{"formula": "rhombohedral Li2Mg2Cu (01-15)", "sg": "R-3m, #166", "xc": "LDA", "E_surf [J/m²]": 0.9}
{"formula": "NbWB2", "sg": "Amm2", "case": "(013) surface", "xc": "r²SCAN", "E_surf [J/m²]": 3.0}
{"formula": "cubic Rh7Zn", "sg": "Fm-3m, #225", "xc": "r²SCAN", "modulus of rigidity [GPa]": 131, "elastic modulus (E) [GPa]": 336}
{"formula": "tetragonal Li2AgSn2 (116)", "sg": "I4_1/amd, #141", "xc": "r²SCAN", "E_surf [J/m²]": 0.7}
{"formula": "GeSiS3", "sg": "P21/c", "xc": "DD-RSH-CAM with spin-orbit coupling", "calculated bandgap energy [eV]": 3.3}
{"formula": "orthorhombic Sr4Pd3Ge (001)", "sg": "Pmm2, #25", "xc": "RPA, on RPBE's structures", "ΔE_H* (RPA) [eV]": -0.47, "adsorption energy of CO in the random phase approximation [eV]": -1.05, "RPA relative adsorption energy Ead(H) − Ead(CO) [eV]": 0.58}
{"formula": "triclinic NaAg15Ga16Te8S24", "sg": "P1, #1", "xc": "r2SCANh", "calculated bandgap energy [eV]": 2.0}
{"formula": "Fe2ScSe4", "sg": "P-1", "xc": "r²SCAN", "modulus of rigidity [GPa]": 27, "elastic modulus (E) [GPa]": 68}
{"formula": "orthorhombic Ba5Bi2O2 (001)", "sg": "Pnma, #62", "xc": "r²SCAN", "E_surf [J/m²]": 0.5}
{"formula": "orthorhombic SiSe", "sg": "Cmc2_1, #36", "xc": "HSE06", "calculated lowest direct bandgap [eV]": 1.06, "calculated band gap including spin-orbit coupling [eV]": 1.02, "ρ_calc [g cm⁻³]": 3.25, "ΔE vs. competing phases [meV atom⁻¹]": 62}
{"formula": "PrZn", "sg": "P63/mmc", "xc": "r2SCAN+rVV10", "ΔHf [eV/atom]": -0.2}
{"formula": "trigonal Ta6CN2 (10-10)", "sg": "P-31m, #162", "xc": "r²SCAN", "E_surf [J/m²]": 3.0}
{"formula": "trigonal Mn4FeGe3", "sg": "P-31m, #162", "xc": "r²SCAN", "volume [Å³ per atom]": 14}
{"formula": "orthorhombic Cu3PSe2S2", "sg": "Pmn2_1, #31", "xc": "DD-r2SCANH with spin-orbit coupling", "calculated bandgap energy [eV]": 1.4}
{"formula": "rhombohedral AlGeTe", "sg": "R-3m, #166", "xc": "HSE06", "ΔHf [eV/atom]": -0.4}
{"formula": "rhombohedral Sc3GaO6", "sg": "R-3, #148", "xc": "r2SCAN+rVV10", "volume [Å³ per atom]": 11}
{"formula": "monoclinic LaSc15Ta16O64", "sg": "C2, #5", "xc": "r²SCAN", "ΔHf [eV/atom]": -3.5}
{"formula": "orthorhombic SrCuIn4", "sg": "Cmcm, #63", "case": "hydrogen at an interstitial site", "xc": "r²SCAN", "E_bind (single H interstitial) [eV]": -0.47, "ΔV_rel(H_i) [Å³]": 6.7, "total magnetic moment of the cell with one extra H atom relative to the pristine cell [μ_B]": 0.00}
{"formula": "tetragonal Ti5VFe4", "sg": "P4/mmm, #123", "xc": "r²SCAN", "volume [Å³ per atom]": 13}
{"formula": "NiPdTe", "sg": "Pnma", "case": "(210) surface", "xc": "r²SCAN", "adsorption energy of the undissociated H2S molecule with the r²SCAN meta-GGA [eV]": -0.45}
{"formula": "Sc6AsSe5", "sg": "C2/m", "case": "(131) surface", "xc": "GGA-PBEsol", "E_vac − EF [eV]": 3.3}
{"formula": "Sr2GeTe2S2", "sg": "P21/m", "xc": "r2SCAN+rVV10", "ρ_calc [g cm⁻³]": 4.69, "ΔE vs. competing phases [meV atom⁻¹]": 17, "cohesion energy [eV/atom]": 4.16}
{"formula": "monoclinic K2Te5", "sg": "C2/m, #12", "xc": "r²SCAN", "ρ_calc [g cm⁻³]": 4.46, "ΔE vs. competing phases [meV atom⁻¹]": -14, "cohesion energy [eV/atom]": 2.49}
{"formula": "orthorhombic SmTiCo11", "sg": "Imm2, #44", "xc": "r²SCAN", "incompressibility [GPa]": 169}
{"formula": "tetragonal LaScGa", "sg": "P4/nmm, #129", "xc": "r2SCAN+rVV10", "incompressibility [GPa]": 55}
{"formula": "tetragonal LiReO2F4 (110)", "sg": "P-42_1m, #113", "xc": "r2SCAN+rVV10", "E_surf [J/m²]": 0.2}
{"formula": "Pd2AuHg", "sg": "Fm-3m", "case": "(331) surface", "xc": "RPBE", "E_surf [J/m²]": 0.8}
{"formula": "monoclinic TlBi (011)", "sg": "P2_1/m, #11", "xc": "RPBE", "E_surf [J/m²]": 0.1}
{"formula": "rhombohedral SbSiTe3", "sg": "R-3, #148", "xc": "the single-layer tool (HSE06, on r2SCAN+rVV10's structure)", "band gap Eg of an isolated single layer at the HSE06 level [eV]": 1.57}
{"formula": "monoclinic Pb2TeO5", "sg": "C2/c, #15", "case": "neutral oxygen monovacancy", "xc": "r2SCAN+rVV10", "net magnetic moment of the vacancy supercell relative to the pristine supercell [μ_B]": 0.00}
{"formula": "tetracalcium phosphate (Ca4O(PO4)2)", "case": "phosphorus-site chromium", "xc": "the study of a defect in HSE06 (with r2SCAN's lattice and size correction)", "EC − ED (HSE06) [eV]": 4.54, "EA − E_VBM of the defect (HSE06) [eV]": 2.74, "deepest defect level from the nearest band edge (HSE06) [eV]": 2.74}
{"formula": "triclinic Ca3Al3N5 (100)", "sg": "P-1, #2", "xc": "r2SCAN+rVV10", "ionisation potential from a semi-local functional [eV]": 3.89, "CBM depth below vacuum (semi-local functional) [eV]": 0.73}